r2SCAN+D3(BJ)-ATM gives Ba-site La in ordered Ba₀.₅Sr₀.₅ (No. 194) (1 of 18 replaced) a density of states within about 0.4 eV of the Fermi energy of 1.494 states/eV per atom. DFT (r2SCAN) gives B₂Ga₂InSb₅(112̄0) (No. 160) (4.1-Å-thick slab) a valence band maximum below the vacuum level of 5.2 eV. DFT (r2SCAN) predicts that GaNaTe₂ (No. 122) has an elastic stiffness coefficient c44 of 13.35 GPa, a Poisson's ratio (Hill) of 0.364, an isotropic aggregate VP of 2.800 km s⁻¹, a polycrystalline shear wave velocity of 1.293 km s⁻¹ and a ΘD (elastic) of 134.3 K. PBEsol+D3(BJ) gives Cu-site Au in As₂Cu₂U (No. 164) (1 of 12 replaced) a density of states within about 0.4 eV of the Fermi energy of 1.043 states/eV per atom, a spin polarisation in the vicinity of the Fermi level of 91.32 %, a total spin moment ms of the cell of 12 Bohr magnetons and a maximum local spin moment of 1.831 Bohr magnetons. DFT-PBEsol predicts that Zn substituting for Ga (next to 1 Ga, 1 S and 2 Te) in a sheet of Ga2TeS (1 in 16) has a total spin moment ms of the cell of 0.998 Bohr magnetons and a maximum local spin moment of 0.093 Bohr magnetons. DFT-PBEsol predicts that ordered Hg₀.₄Zn₀.₆S(100) (No. 44) (3.9-Å-thick slab) has a surface energy per unit area of 0.3 J/m^2. hybrid DFT (HSE06) predicts that Bi₂CaIn₂Sn (No. 26) has a density of states within about 0.4 eV of the Fermi energy of 0.370 states/eV per atom. PET-OMat-S (machine-learned potential) gives N-site As in N₂SiSnTi₄ (No. 187) (1 of 8 replaced) a ΔE_sub of 4.1 eV. hybrid DFT (HSE06) gives ordered In₀.₅Ga₀.₅P(010) (No. 8) (4.0-Å-thick slab) an average nearest-neighbor distance ⟨dNN⟩ of 2.347 Å, a vertical distance between the film's topmost and bottommost nuclei of 2.691 Å and a closest atom–atom distance of 2.289 Å. DFT (r2SCAN) predicts that GeNi₂SiTa₂(010) (No. 26) (7.1-Å-thick slab) has an average nearest-neighbor distance ⟨dNN⟩ of 2.403 Å, a vertical distance between the film's topmost and bottommost nuclei of 5.875 Å and a closest atom–atom distance of 2.285 Å. LAK gives Al₂Ni₃Y (No. 65) a density of states within about 0.4 eV of the Fermi energy of 0.684 states/eV per atom. hybrid DFT (HSE06) predicts that Fe substituting for Ni in V2NiSi2 (C2/m) (1 in 6) has a ΔE_sub of 2.1 eV. r2SCAN+D3(BJ)-ATM predicts that Br-site I in Ba₃BrInSe₄ (No. 69) (1 of 4 replaced) has a ΔE_sub of 0.8 eV. DFT (r2SCAN) gives the (101̄1) surface of aluminum (Al) (No. 166) (12.2-Å-thick slab) an electron work function of 4.1 eV. Experimentally, Al (Fm-3m) has a work function of 4.24 eV (298 K, contact potential difference). DFT (r2SCAN) predicts that CaLa₂Zn(110) (No. 99) (10.3-Å-thick slab) has a surface energy per unit area of 0.7 J/m^2. DFT-PBEsol gives Br₄CaNa₂ (No. 12) an average electron effective mass of 0.33 m0. r2SCAN+rVV10+SOC predicts that a neutral Si interstitial in Y4SiSbTe2 (P2/m) (32-atom cell, from the pure elements) (remark: doubtful: it includes the strain energy of another functional's geometry) has a ΔEf of 2.2 eV. HISS predicts that Ag₂MgSe₄Ti(100) (No. 82) (14.8-Å-thick slab) has a CBM depth below vacuum of 4.9 eV. r2SCAN+SOC predicts that a neutral Li vacancy in As₂BaLi₂ (No. 139) (45-atom supercell, elemental reference states) (remark: doubtful) has a ΔEf of 1.5 eV. DFT-PBEsol predicts that Mo-site Cu (12-fold site) in B₂Mo₃ (No. 127) (1 of 18 replaced) has a density of states within about 0.4 eV of the Fermi energy of 0.481 states/eV per atom. DFT (r2SCAN) predicts that BaCa₃Pd(100) (No. 107) (11.4-Å-thick slab) has a surface energy per unit area of 0.5 J/m^2. DFT (r2SCAN) predicts that CsK2Li3Se3O12 (Imm2) (remark: doubtful: the cell and its end members may not have kept one structure) has an excess enthalpy over a mechanical mixture of F4̄3m CsLiSeO₄ and F4̄3m KLiSeO₄ of 0.290 meV/atom. HSE06+D3(BJ) gives S-site P (site 2 of 3) in Al₂Ga₆S₃Se₅ (No. 156) (1 of 9 replaced) a calculated E_gap (HOMO-LUMO) of 0.694 eV, a total spin moment ms of the cell of 1 Bohr magnetons and a maximum local spin moment of 0.269 Bohr magnetons. DFT-PBEsol gives a neutral Ge vacancy in Ge₂Mo₃SiTi₃ (No. 157) (periodic cell with 27 atoms) a density of states within about 0.4 eV of the Fermi energy of 0.741 states/eV per atom. DFT (r2SCAN) gives neutral Mo on the Co site in CoMo₆Pt (No. 123) (periodic cell with 32 atoms) a density of states within about 0.4 eV of the Fermi energy of 0.874 states/eV per atom, a spin polarisation in the vicinity of the Fermi level of -9.45 %, a total spin moment ms of the cell of 4.162 Bohr magnetons and a maximum local spin moment of 1.433 Bohr magnetons. AM05 gives Mg-site Ni in rock-salt magnesium selenide (1 of 27 replaced) a total spin moment ms of the cell of 2 Bohr magnetons and a maximum local spin moment of 1.237 Bohr magnetons. DFT-PBEsol gives MgAg8In2 (C2/m) a heat of formation of -0.1 eV per atom. PET-OMat-S (machine-learned potential) predicts that CaNiSi3 (I4mm) has an elastic stiffness coefficient c44 of 59.09 GPa, a Poisson's ratio (Hill) of 0.288, an isotropic aggregate VP of 6.465 km s⁻¹, a polycrystalline shear wave velocity of 3.530 km s⁻¹ and a ΘD (elastic) of 463.2 K. DFT (r2SCAN) predicts that BiHf₂SbTi₄ (No. 2) has a ρ_calc of 9.152 g/cc, an average nearest-neighbor distance ⟨dNN⟩ of 2.843 Å, a lattice parameter along the a axis of 5.592 Å, a unit-cell edge length b of 5.593 Å, a lattice parameter c of 10.39 Å and a mean bond length at the Sb site for 9-fold coordination of 2.921 Å. DFT-PBEsol gives AlGaO₆Y₂ (No. 14) an average electron effective mass of 0.49 m0. DFT (r2SCAN) gives BCuSe₂ (No. 33) a lattice parameter along the a axis of 6.135 Å, a unit-cell edge length b of 7.387 Å and a lattice parameter c of 5.987 Å. r2SCAN+D3(BJ) gives AlPdV₆ (No. 200) a density of states within about 0.4 eV of the Fermi energy of 1.249 states/eV per atom.